Calculated properties

Q: What does transition-state theory with Eckart tunneling on r2SCAN-D4//ωB97X-D3(BJ) give for the gas-phase ligand exchange Ta((CH3)3CN)(N(CH3)2)3 + Si2H6 → TaH((CH3)3CN)(N(CH3)2)2 + CH3N(CH3)SiH2SiH3 (remark: not checked against measurements)?
A: The decadic logarithm of the reaction rate constant in cm³ per molecule per second at 100 °C in the high-pressure limit is -21.5, the decadic logarithm of the reaction rate constant in cm³ per molecule per second at 200 °C in the high-pressure limit is -20.4, the decadic logarithm of the reaction rate constant in cm³ per molecule per second at 300 °C in the high-pressure limit is -19.7 and the decadic logarithm of the reaction rate constant in cm³ per molecule per second at 400 °C in the high-pressure limit is -19.1.

Task: estimate the transition-state theory with Eckart tunneling on PW6B95-D3(BJ)//ωB97X-D3(BJ) result for the gas-phase ligand-exchange reaction Al(CH3)2Cl + Si2H6 → AlH(CH3)2 + SiH3SiH2Cl (remark: not checked against measurements).
Answer: decadic logarithm of the reaction rate constant in cm³ per molecule per second at 100 °C in the high-pressure limit -24.7, decadic logarithm of the reaction rate constant in cm³ per molecule per second at 200 °C in the high-pressure limit -22.5, decadic logarithm of the reaction rate constant in cm³ per molecule per second at 300 °C in the high-pressure limit -21.1 and decadic logarithm of the reaction rate constant in cm³ per molecule per second at 400 °C in the high-pressure limit -20.1

Q: What does transition-state theory with Eckart tunneling on PBE0-D3(BJ)//ωB97X-D3(BJ) give for the gas-phase ligand exchange NbBr5 + AlH3 → NbHBr4 + AlH2Br (remark: not checked against measurements; in ωB97M-V at 300 °C it's limited by collisions, so only an upper bound; overstated, as the saddle lies below the reactants)?
A: The decadic logarithm of the reaction rate constant in cm³ per molecule per second at 100 °C in the high-pressure limit is -9.4, the decadic logarithm of the reaction rate constant in cm³ per molecule per second at 200 °C in the high-pressure limit is -9.3, the decadic logarithm of the reaction rate constant in cm³ per molecule per second at 300 °C in the high-pressure limit is -9.3 and the decadic logarithm of the reaction rate constant in cm³ per molecule per second at 400 °C in the high-pressure limit is -9.3.

Q: What does transition-state theory with Eckart tunneling on r2SCAN-D4//ωB97X-D3(BJ) give for the gas-phase oxidative addition Ir(CH2CHCH2)(CO)3 + HCl → IrH(CH2CHCH2)Cl(CO)3 (remark: the same calculation in ωB97M-V missed its lab check on rates; may be far slower at low pressure)?
A: The decadic logarithm of the reaction rate constant in cm³ per molecule per second at 100 °C in the high-pressure limit is -25.0, the decadic logarithm of the reaction rate constant in cm³ per molecule per second at 200 °C in the high-pressure limit is -22.4, the decadic logarithm of the reaction rate constant in cm³ per molecule per second at 300 °C in the high-pressure limit is -20.6 and the decadic logarithm of the reaction rate constant in cm³ per molecule per second at 400 °C in the high-pressure limit is -19.4.

Q: What does transition-state theory with Eckart tunneling on PW6B95-D3(BJ)//ωB97X-D3(BJ) give for the gas-phase reaction HfCl4 + Si(OH)2(OSiH3)2 → Hf(OSi(OH)(OSiH3)2)Cl3 + HCl (second reactant: a molecular model of a geminal silanol; surface modeled: silica) (remark: not checked against measurements; another of the model's groups binds in the highest saddle, which may lie too low; overstated, as the saddle lies below the reactants)?
A: The decadic logarithm of the reaction rate constant in cm³ per molecule per second at 100 °C in the high-pressure limit is -13.3, the decadic logarithm of the reaction rate constant in cm³ per molecule per second at 200 °C in the high-pressure limit is -14.0, the decadic logarithm of the reaction rate constant in cm³ per molecule per second at 300 °C in the high-pressure limit is -14.4 and the decadic logarithm of the reaction rate constant in cm³ per molecule per second at 400 °C in the high-pressure limit is -14.6.

Task: estimate the transition-state theory with Eckart tunneling on r2SCAN-D4//ωB97X-D3(BJ) result for the formation of RhH(CH3O)Cl(PF3)2 from RhCl(PF3)2 and CH3OH by gas-phase oxidative addition (remark: the same calculation in ωB97M-V missed its lab check on rates; may be far slower at low pressure).
Answer: decadic logarithm of the reaction rate constant in cm³ per molecule per second at 100 °C in the high-pressure limit -20.0, decadic logarithm of the reaction rate constant in cm³ per molecule per second at 200 °C in the high-pressure limit -18.9, decadic logarithm of the reaction rate constant in cm³ per molecule per second at 300 °C in the high-pressure limit -18.1 and decadic logarithm of the reaction rate constant in cm³ per molecule per second at 400 °C in the high-pressure limit -17.5

Task: estimate the transition-state theory with Eckart tunneling on PBE0-D3(BJ)//ωB97X-D3(BJ) result for the gas-phase reaction Hf(CH3O)3Cp + cyclo[NHSiH2NHSiH2] → Hf(NHSiH2NHSiH2(cyclo[CHCHCHCHCH]))(CH3O)3 (second reactant: a molecular model of a silazane ring of two Si; surface modeled: silicon nitride) (remark: not checked against measurements; another of the model's groups binds in the highest saddle, which may lie too low; a structure keeps a stray imaginary mode).
Answer: decadic logarithm of the reaction rate constant in cm³ per molecule per second at 100 °C in the high-pressure limit -23.6, decadic logarithm of the reaction rate constant in cm³ per molecule per second at 200 °C in the high-pressure limit -22.1, decadic logarithm of the reaction rate constant in cm³ per molecule per second at 300 °C in the high-pressure limit -21.0 and decadic logarithm of the reaction rate constant in cm³ per molecule per second at 400 °C in the high-pressure limit -20.3

Task: estimate the transition-state theory with Eckart tunneling on ωB97M-V//ωB97X-D3(BJ) result for the gas-phase oxidative addition Ru(C2H5)Cp(CO) + NH3 → RuH(C2H5)(NH2)Cp(CO) (remark: this method missed its lab check on rates; may be far slower at low pressure).
Answer: decadic logarithm of the reaction rate constant in cm³ per molecule per second at 100 °C in the high-pressure limit -28.4, decadic logarithm of the reaction rate constant in cm³ per molecule per second at 200 °C in the high-pressure limit -25.3, decadic logarithm of the reaction rate constant in cm³ per molecule per second at 300 °C in the high-pressure limit -23.2 and decadic logarithm of the reaction rate constant in cm³ per molecule per second at 400 °C in the high-pressure limit -21.6

Task: estimate the transition-state theory with Eckart tunneling on ωB97M-V//ωB97X-D3(BJ) result for the formation of CuHCl2 from CuCl and HCl by gas-phase oxidative addition (remark: this method missed its lab check on rates; needs a change of spin, so may be far slower; may be far slower at low pressure; a path in another spin may be far faster).
Answer: log10 k (k in cm³ molecule⁻¹ s⁻¹, 100 °C, triplet path, high-pressure limit) -46.9, log10 k (k in cm³ molecule⁻¹ s⁻¹, 200 °C, triplet path, high-pressure limit) -39.3, log10 k (k in cm³ molecule⁻¹ s⁻¹, 300 °C, triplet path, high-pressure limit) -34.4 and log10 k (k in cm³ molecule⁻¹ s⁻¹, 400 °C, triplet path, high-pressure limit) -30.9

Q: What does transition-state theory with Eckart tunneling on PBE0-D3(BJ)//ωB97X-D3(BJ) give for the gas-phase silylation reaction CoCl2 + SiH4 → Co(SiH3)Cl + HCl (remark: not checked against measurements)?
A: The decadic logarithm of the reaction rate constant in cm³ per molecule per second at 100 °C in the high-pressure limit is -27.0, the decadic logarithm of the reaction rate constant in cm³ per molecule per second at 200 °C in the high-pressure limit is -23.5, the decadic logarithm of the reaction rate constant in cm³ per molecule per second at 300 °C in the high-pressure limit is -21.3 and the decadic logarithm of the reaction rate constant in cm³ per molecule per second at 400 °C in the high-pressure limit is -19.7.

Task: estimate the transition-state theory with Eckart tunneling on ωB97M-V//ωB97X-D3(BJ) result for the gas-phase reaction Ru(dmbd)(CO)2 + cyclo[NHSiH2NHSiH2] → RuH(cyclo[NSiH2NHSiH2])(dmbd)(CO)2 (second reactant: a molecular model of a silazane ring of two Si; surface modeled: silicon nitride; dmbd: 2,3-dimethylbutadiene) (remark: not checked against measurements; the pair has a much lower bound form, so the molecule may stay on the site instead; a structure keeps a stray imaginary mode; part of the path wasn't followed, so the barrier may be higher).
Answer: decadic logarithm of the reaction rate constant in cm³ per molecule per second at 100 °C in the high-pressure limit -23.4, decadic logarithm of the reaction rate constant in cm³ per molecule per second at 200 °C in the high-pressure limit -21.8, decadic logarithm of the reaction rate constant in cm³ per molecule per second at 300 °C in the high-pressure limit -20.7 and decadic logarithm of the reaction rate constant in cm³ per molecule per second at 400 °C in the high-pressure limit -19.9

Task: estimate the transition-state theory with Eckart tunneling on ωB97M-V//ωB97X-D3(BJ) result for the gas-phase silylation GeH4 + SiH4 → GeH3SiH3 + H2 (remark: not checked against measurements).
Answer: decadic logarithm of the reaction rate constant in cm³ per molecule per second at 100 °C in the high-pressure limit -51.7, decadic logarithm of the reaction rate constant in cm³ per molecule per second at 200 °C in the high-pressure limit -43.5, decadic logarithm of the reaction rate constant in cm³ per molecule per second at 300 °C in the high-pressure limit -37.9 and decadic logarithm of the reaction rate constant in cm³ per molecule per second at 400 °C in the high-pressure limit -33.8

Task: estimate the transition-state theory with Eckart tunneling on PBE0-D3(BJ)//ωB97X-D3(BJ) result for the gas-phase reaction MoOCl3 + HI → MoOCl2I + HCl (remark: the same calculation in ωB97M-V missed its lab check on rates).
Answer: decadic logarithm of the reaction rate constant in cm³ per molecule per second at 100 °C in the high-pressure limit -11.9, decadic logarithm of the reaction rate constant in cm³ per molecule per second at 200 °C in the high-pressure limit -12.2, decadic logarithm of the reaction rate constant in cm³ per molecule per second at 300 °C in the high-pressure limit -12.4 and decadic logarithm of the reaction rate constant in cm³ per molecule per second at 400 °C in the high-pressure limit -12.5

Task: estimate the transition-state theory with Eckart tunneling on ωB97M-V//ωB97X-D3(BJ) result for the gas-phase protolysis Pt(MeCp)(CH3)3 + HCOOH → Pt(HCOO)(CH3)3 + MeCpH (MeCpH: 1-methylcyclopentadiene) (remark: this method missed its lab check on rates).
Answer: decadic logarithm of the reaction rate constant in cm³ per molecule per second at 100 °C in the high-pressure limit -26.0, decadic logarithm of the reaction rate constant in cm³ per molecule per second at 200 °C in the high-pressure limit -23.9, decadic logarithm of the reaction rate constant in cm³ per molecule per second at 300 °C in the high-pressure limit -22.4 and decadic logarithm of the reaction rate constant in cm³ per molecule per second at 400 °C in the high-pressure limit -21.3

Q: What does transition-state theory with Eckart tunneling on r2SCAN-D4//ωB97X-D3(BJ) give for the gas-phase reaction HfCpCl3 + Si(OH)(OSiH3)3 → Hf(OSi(OSiH3)3)Cl3 + CpH (second reactant: a molecular model of a lone silanol; surface modeled: silica) (remark: not checked against measurements; another of the model's groups binds in the highest saddle, which may lie too low)?
A: The decadic logarithm of the reaction rate constant in cm³ per molecule per second at 100 °C in the high-pressure limit is -23.5, the decadic logarithm of the reaction rate constant in cm³ per molecule per second at 200 °C in the high-pressure limit is -22.5, the decadic logarithm of the reaction rate constant in cm³ per molecule per second at 300 °C in the high-pressure limit is -21.8 and the decadic logarithm of the reaction rate constant in cm³ per molecule per second at 400 °C in the high-pressure limit is -21.2.

Q: What does transition-state theory with Eckart tunneling on PW6B95-D3(BJ)//ωB97X-D3(BJ) give for the addition reaction MoO2I2 + SiH4 → MoO(SiH3)(OH)I2 in the gas phase (remark: not checked against measurements; may be far slower at low pressure)?
A: The decadic logarithm of the reaction rate constant in cm³ per molecule per second at 100 °C in the high-pressure limit is -36.1, the decadic logarithm of the reaction rate constant in cm³ per molecule per second at 200 °C in the high-pressure limit is -31.4, the decadic logarithm of the reaction rate constant in cm³ per molecule per second at 300 °C in the high-pressure limit is -28.2 and the decadic logarithm of the reaction rate constant in cm³ per molecule per second at 400 °C in the high-pressure limit is -25.9.

Task: estimate the transition-state theory with Eckart tunneling on r2SCAN-D4//ωB97X-D3(BJ) result for the gas-phase ligand exchange Cu(P(CH3)3)(acac) + AlH3 → CuH(P(CH3)3) + AlH2(acac) (acac: acetylacetonate) (remark: not checked against measurements; in ωB97M-V at 300 °C it's limited by collisions, so only an upper bound; overstated, as the saddle lies below the reactants).
Answer: decadic logarithm of the reaction rate constant in cm³ per molecule per second at 100 °C in the high-pressure limit -9.4, decadic logarithm of the reaction rate constant in cm³ per molecule per second at 200 °C in the high-pressure limit -9.3, decadic logarithm of the reaction rate constant in cm³ per molecule per second at 300 °C in the high-pressure limit -9.3 and decadic logarithm of the reaction rate constant in cm³ per molecule per second at 400 °C in the high-pressure limit -9.2

Task: estimate the transition-state theory with Eckart tunneling on PBE0-D3(BJ)//ωB97X-D3(BJ) result for the gas-phase abstraction Ru(PhEt)(chd) + H → Ru(cyclo[CH2CHCHCHCHCH])(PhEt) + H2 (PhEt: ethylbenzene, chd: 1,3-cyclohexadiene) (remark: not checked against measurements).
Answer: decadic logarithm of the reaction rate constant in cm³ per molecule per second at 100 °C in the high-pressure limit -11.4, decadic logarithm of the reaction rate constant in cm³ per molecule per second at 200 °C in the high-pressure limit -11.3, decadic logarithm of the reaction rate constant in cm³ per molecule per second at 300 °C in the high-pressure limit -11.2 and decadic logarithm of the reaction rate constant in cm³ per molecule per second at 400 °C in the high-pressure limit -11.1

Q: What does transition-state theory with Eckart tunneling on CCSD(T)//ωB97X-D3(BJ) give for the bimolecular gas-phase abstraction step H + GeCl2 → GeCl + HCl (remark: this method's rates of abstraction were about tenfold off measurements; overstated, as the saddle lies below the reactants; the pair may be trapped as a complex; its basis overbinds saddles with such heavy atoms, so the barrier is probably too low)?
A: The decadic logarithm of the reaction rate constant in cm³ per molecule per second at 100 °C in the high-pressure limit is -9.9, the decadic logarithm of the reaction rate constant in cm³ per molecule per second at 200 °C in the high-pressure limit is -10.0, the decadic logarithm of the reaction rate constant in cm³ per molecule per second at 300 °C in the high-pressure limit is -10.0 and the decadic logarithm of the reaction rate constant in cm³ per molecule per second at 400 °C in the high-pressure limit is -10.1.

Task: estimate the transition-state theory with Eckart tunneling on PW6B95-D3(BJ)//ωB97X-D3(BJ) result for the gas-phase ligand-exchange reaction WF6 + SiH(CH3)3 → WHF5 + SiF(CH3)3 (remark: not checked against measurements; part of the path wasn't followed, so the barrier may be higher).
Answer: decadic logarithm of the reaction rate constant in cm³ per molecule per second at 100 °C in the high-pressure limit -24.8, decadic logarithm of the reaction rate constant in cm³ per molecule per second at 200 °C in the high-pressure limit -22.6, decadic logarithm of the reaction rate constant in cm³ per molecule per second at 300 °C in the high-pressure limit -21.1 and decadic logarithm of the reaction rate constant in cm³ per molecule per second at 400 °C in the high-pressure limit -20.0

Task: estimate the transition-state theory with Eckart tunneling on CCSD(T)//ωB97X-D3(BJ) result for the gas-phase ligand-exchange reaction SiH2Cl2 + AlH3 → SiH3Cl + AlH2Cl (remark: not checked against measurements; overstated, as the saddle lies below the reactants).
Answer: decadic logarithm of the reaction rate constant in cm³ per molecule per second at 100 °C in the high-pressure limit -14.5, decadic logarithm of the reaction rate constant in cm³ per molecule per second at 200 °C in the high-pressure limit -14.2, decadic logarithm of the reaction rate constant in cm³ per molecule per second at 300 °C in the high-pressure limit -14.0 and decadic logarithm of the reaction rate constant in cm³ per molecule per second at 400 °C in the high-pressure limit -13.8

Q: What does transition-state theory with Eckart tunneling on r2SCAN-D4//ωB97X-D3(BJ) give for the gas-phase abstraction Ir(MeCp)(chd) + CH3 → Ir(cyclo[C(CH2)CHCHCHCH])(chd) + CH4 (chd: 1,3-cyclohexadiene) (remark: not checked against measurements)?
A: The decadic logarithm of the reaction rate constant in cm³ per molecule per second at 100 °C in the high-pressure limit is -17.0, the decadic logarithm of the reaction rate constant in cm³ per molecule per second at 200 °C in the high-pressure limit is -16.4, the decadic logarithm of the reaction rate constant in cm³ per molecule per second at 300 °C in the high-pressure limit is -15.9 and the decadic logarithm of the reaction rate constant in cm³ per molecule per second at 400 °C in the high-pressure limit is -15.6.

Q: What does transition-state theory with Eckart tunneling on PBE0-D3(BJ)//ωB97X-D3(BJ) give for the gas-phase reaction HfI4 + SiH(OSiH3)3 → HfHI3 + SiI(OSiH3)3 (second reactant: a molecular model of a hydride; surface modeled: silica) (remark: not checked against measurements; another of the model's groups binds in the highest saddle, which may lie too low)?
A: The decadic logarithm of the reaction rate constant in cm³ per molecule per second at 100 °C in the high-pressure limit is -23.8, the decadic logarithm of the reaction rate constant in cm³ per molecule per second at 200 °C in the high-pressure limit is -22.1, the decadic logarithm of the reaction rate constant in cm³ per molecule per second at 300 °C in the high-pressure limit is -21.1 and the decadic logarithm of the reaction rate constant in cm³ per molecule per second at 400 °C in the high-pressure limit is -20.3.

Task: estimate the transition-state theory with Eckart tunneling on PW6B95-D3(BJ)//ωB97X-D3(BJ) result for the gas-phase ligand-exchange reaction WF6 + SiH2I2 → WF5I + SiH2FI (remark: not checked against measurements).
Answer: decadic logarithm of the reaction rate constant in cm³ per molecule per second at 100 °C in the high-pressure limit -30.9, decadic logarithm of the reaction rate constant in cm³ per molecule per second at 200 °C in the high-pressure limit -27.6, decadic logarithm of the reaction rate constant in cm³ per molecule per second at 300 °C in the high-pressure limit -25.3 and decadic logarithm of the reaction rate constant in cm³ per molecule per second at 400 °C in the high-pressure limit -23.8